Simulation summary

Li$_{2}$PdSn [F$\bar{4}$3m, #216], (110) surface by r2SCAN (remark: on (110), next to Li and Pd) → energy of H2's fragments side by side in r2SCAN -0.10 eV